DFT results

## gallium zinc oxide (amorphous, 2 Ga per 1 Zn), Ga atom (neighbours O at 1.92, 1.92, 1.94 and 2.04 Å; H at 1.67 Å; nearest metal Ga at 2.72 Å; 1.67 Å from the defect) at an O vacancy holding one H (charge 0; as H on metal; the missing O was bonded to 2 Ga and 2 Zn; nearest metals Ga at 1.8 Å, Ga at 2.0 Å, Zn at 2.1 Å, Zn at 2.7 Å and Zn at 2.8 Å)
LAK on r2SCAN geometries results
remark: not checked against measurements; a learned potential made the glass; the isotropic part lacks core polarization; this form is never the stable one in HSE06
isotropic ⁶⁹Ga hyperfine coupling: -112 MHz
principal ⁶⁹Ga hyperfine value (smallest in size): -92.0 MHz
principal ⁶⁹Ga hyperfine value (middle in size): -120 MHz
principal ⁶⁹Ga hyperfine value (largest in size): -123 MHz

## indium gallium oxide (amorphous, 1 In per 2 Ga), O atom (neighbours Ga at 1.94 Å (which has 5 O), Ga at 2.03 Å (6 O), In at 2.16 Å (5 O), In at 2.36 Å (6 O)), defect-free, quenched sample 7, 1 eV broadening, energy scale calibrated to ZnO's measured peak
r2SCAN with half a core hole results
remark: not checked against measurements; a learned potential made the glass
peak cross-section of the O K-edge absorption (1st of 4 peaks): 1.09 Mb
peak cross-section of the O K-edge absorption (2nd of 4 peaks): 0.93 Mb
peak cross-section of the O K-edge absorption (3rd of 4 peaks): 0.79 Mb
peak cross-section of the O K-edge absorption (4th of 4 peaks): 0.34 Mb